DFT results

[PBEsol on HSE06 geometries] GaN, (Mn(Ga)–S(N)) defect complex, charge +1, spin 2, about Cs symmetry, nucleus: Ga with 4 N at 1.94 to 1.98 Å, 3.13 Å from the atom with the most spin, mean of 2 alike: Voronoi spin population of the atom = 0.006 electrons
[ωB97M-V/SMD//B3LYP-D4 with no outer waters and a literature proton hydration energy] conversion of [Ca(C3H2O4)(H2O)7] to [Ca(C3H2O4)(OH)(H2O)5]⁻ in water by H⁺ dissociation coupled with H2O elimination, ligand, in any protonation state: malonate (remark: this method missed its lab check; the method's mean absolute error on like measurements is 4.1 log units): acidity constant pK_a at 25 °C = 16.3, standard free energy of reaction (ΔG°_r, 25 °C) = 93.0 kJ/mol
[DFT (r2SCAN)] amorphous InGaZnO4 quenched at 3 K/ps, O atom (bonded to 2 In and 1 Ga; 3.84 Å from the defect) at an O vacancy (charge +2; the missing O was bonded to 1 Ga and 2 Zn; nearest metals Zn at 2.1 Å, Ga at 2.1 Å, Zn at 2.9 Å, In at 2.9 Å and Ga at 3.1 Å) (remark: not checked against measurements; a learned potential made the glass; includes a lasting rearrangement of the glass; without the cell's charged background, about 0.2 eV higher per unit of positive charge; with the core hole its sign may differ): initial-state O 1s core-level shift (CLS) from the mean O binding energy in the defect-free film = -0.28 eV, initial-state O 1s core-level shift (CLS) from the same atom's binding energy in the pristine structure = 0.11 eV
[transition-state theory on r2SCAN+rVV10] hydroxylated α-Al2O3(0001), with 15.3 bridging OH per nm², reaction O-H* + Sn(OMe)4 → O-Sn(OMe)3* + MeOH (first ligand exchange), 1.37 nm² cell (remark: this method missed its lab check on barriers; the products lie above the transition state): log10 of the rate constant (s⁻¹) for reaction from the adsorbed state at 100 °C = 10.1, log10 of the rate constant (s⁻¹) for reaction from the adsorbed state at 200 °C = 10.7, log10 of the rate constant (s⁻¹) for reaction from the adsorbed state at 300 °C = 11.1, log10 of the rate constant (s⁻¹) for reaction from the adsorbed state at 400 °C = 11.3
[hybrid DFT (HSE06)] C on O's site near the interface of amorphous HfO2 on amorphous InGaZnO4, 6.1 Å into the amorphous InGaZnO4 from interface 1 (remark: one site in one model; shallow levels aren't counted; includes a wider rearrangement of the stack): stable charge state q for any EF in the a-InGaZnO4 gap = 6 e
[r2SCAN+rVV10] a shorted capacitor of polar (Pca21) HfO2 (111) between Ru(0001) electrodes, 6 cation planes thick, hcp Ru strained to fit the film, abrupt single-domain model, polarization counted from cubic fluorite, with 1/2 O removed for each outermost cation at its top interface (remark: not checked against measurements; such voltages were far off in lab checks, mostly with the wrong sign): built-in bias Vbi (TE minus BE electron barrier, D = 0) = -0.26 V
[DFT (LDA)] tetragonal (P42/nmc) Hf0.5Zr0.5O2 with Mg on 6.25% of the cation sites and compensating vacancies on 3.12% of the O sites, clamped to the polar phase's (111) plane at -2% biaxial strain, in its own lowest orientation, one quasi-random Hf15Zr15Mg2O62 cell (remark: not checked against measurements; the tetragonal cell is distorted, and is tetragonal only on average): smallest of the three pseudocubic lattice parameters = 5.017 Å, intermediate pseudocubic lattice parameter = 5.035 Å, max(apc, bpc, cpc) = 5.085 Å
[PBEsol ΔSCF on r2SCAN+rVV10 geometries] α-cristobalite SiO2(101) surface carrying 4.9 Si-H per nm², C atom (in C2H5O2; bonded to 3 H and C) of reacted acetic acid (turned into C2H5O2 (with H from the slab, on Si)), adsorbed at an areal density of 0.61/nm² (remark: not checked against measurements; other products may be lower): ΔBE(C 1s) vs. C bonded to 3 H and C in AcOH(g) = -1.09 eV
[hybrid DFT (HSE06)] bixbyite In2O3, (Zn(In)–Zn(In)) defect complex, energetically preferred configuration in each charge state (remark: the pair may not be bound; its two charges lie on unlike sites or axes; not checked against measurements): (0/-2) thermodynamic transition level above the valence band edge = 1.70 eV, pressure derivative of the (0/-2) level position above the valence-band maximum = 3 meV/GPa, pressure coefficient of EC − ε(0/-2) = 35 meV/GPa
[r2SCAN with HSE06 band edges] tetragonal TiBaO3 [P4mm, no. 99], Bi(Ti) (remark: the perfect host is probably unstable at 0 K; such peaks were too low in GaN; this method missed its lab check on levels): PL peak position for radiative hole capture by the -1 charge state = 0.95 eV
[rev-vdW-DF2] Rh(hfac)(CO)2 adsorbed on Rh(111) precovered with 2.5 CH3 per nm², 1.57 nm² cell, hfac: hexafluoroacetylacetonate (remark: this method missed its lab check on clean surfaces; the search may have missed a lower arrangement of the layer): surface binding energy of the adsorbate, Eb (negative if bound) = -3.46 eV, change in adsorption energy relative to the clean surface (positive = weaker binding) = -0.08 eV
[ωB97X-D3(BJ)] the product complex of the gas-phase ligand exchange WH(O)F3 + SiH4 → WH2(O)F2 + SiH3F, singlet: W–F distance (bond broken in the reaction) = 2.51 Å, bond order (Mayer) of the W–F bond broken on going from reactants to products = 0.12, Si–H distance (bond broken in the reaction) = 3.35 Å, bond order (Mayer) of the Si–H bond broken on going from reactants to products = 0.00, separation of the tungsten and hydrogen atoms between which the reaction forms a bond = 1.70 Å, MBO of the W–H bond that forms in the reaction = 0.95
[HSE06 ΔSCF on r2SCAN+rVV10 geometries] (001)-oriented monoclinic HfO2 after surface hydroxylation (7.6 × 10¹⁴ OH/cm² in bridging sites), surface O atom (bonded to 2 Hf; accepting an H bond from O; 0.7 Å below the adsorbate-free surface's top heavy atom) beside reacted HBr (split into Br (on Hf) and H (on O)), adsorbed at an areal density of 0.95/nm² (remark: its lab check passed, but had no case like this; other products may be lower): O 1s core ionization energy (relative to the vacuum level of the surface with no adsorbate, calibrated using one experimental peak) = 534.68 eV, ΔEB(O 1s) relative to the substrate line = -0.63 eV
[PBEsol on HSE06 geometries] Si, (Pt(Si)–Se(Si)) defect complex, charge 0, spin 1, about C3v symmetry, nucleus: Si with 4 Si at 2.36 Å, 5.94 Å from the atom with the most spin, mean of 6 alike (remark: the ground state is unsure; a mean over unlike nuclei or directions; not a gapped ground state in this method; sensitive to the k-mesh): Voronoi spin population of the atom = 0.019 electrons
[r2SCAN ΔSCF] amorphous In-Zn oxide (In:Zn = 1:5), O atom (of those within 4 Å) whose 1s level changes most at an O vacancy (charge +2) (remark: not checked against measurements; a learned potential made the glass; without the cell's charged background, about 0.2 eV higher per unit of positive charge; some sites aren't minima in HSE06; some sites include a lasting rearrangement of the glass): avg. ΔBE(O 1s) (25 sites, vs. mean O BE of the defect-free film) = 0.33 eV, O 1s core-level binding energy shift relative to the O average in the defect-free film (minimum over 25 sites) = -0.67 eV, highest of 25 site-resolved oxygen 1s binding-energy shifts, with the oxygen mean in the defect-free film taken as zero = 0.87 eV, ΔEB(O 1s) averaged over the 3 sites with a first coordination shell of 2 In and 2 Zn, measured from the mean O value in the film without defects = 0.13 eV, ΔEB(O 1s) averaged over the 11 sites with a first coordination shell of 1 In and 3 Zn, measured from the mean O value in the film without defects = 0.34 eV, mean O 1s core-level binding-energy shift over the 9 sites bonded to 4 Zn (relative to the O mean in the defect-free film) = 0.36 eV
[RPBE//r2SCAN+rVV10] β-Si3N4(0001) at a coverage of 6.0 F nm⁻² plus 6.0 NH nm⁻², etch step (*N)2SiF2 + Cl(g) → (*N)SiClF2 + *N• (Cl• breaking the Si-N back bond, from the Si side; once the site has reacted with 1 HF; the site also has a dative bond to *NH2), surface unit cell of 1.50 nm² (remark: r2SCAN+rVV10 missed its lab check on barriers; any barrier to the etchant's arrival is left out; other bonds change too; semilocal DFT tends to lower or remove radicals' barriers; the saddle covers only a later part of the step; the saddle covers only part of the step; the saddle may be that of another motion): backward reaction barrier = 0.85 eV